DFT results

ωB97X-D3(BJ) predicts that gaseous GaCl2(dmp) (name: dichloro(3-dimethylaminopropyl)gallium) has a bond angle ∠(Cl–Ga–Cl) of 111 °, a minimum Cl-Ga-N angle of 103 ° and a widest Cl–Ga–N angle of 104 °.